CrSi (P213)
functional: optB86b-vdW
density of electronic states g(E) within roughly 0.4 eV on either side of the Fermi level: 0.996 states/eV per atom

ordered AlP0.75Sb0.25(11-20) slab (No. 160), 6.0 Å film
functional: DFT (r2SCAN)
remark: doubtful: it includes the strain energy of another functional's geometry
E_surf: 0.87 J/m^2

PdCu4Al4Sn (No. 8), neutral Sn interstitial, 30-atom cell
functional: DFT (PBEsol)
density of electronic states g(E) within roughly 0.4 eV on either side of the Fermi level: 0.274 states/eV per atom

Co3Ge2Se2 (No. 166)
functional: DFT (PBEsol)
a-axis lattice constant: 5.142 Å
c-axis length: 13.06 Å
density ρ: 7.994 g/cm³
mean distance to the closest neighbouring atom: 2.343 Å
average bond length from Se to its 3 closest atoms: 2.239 Å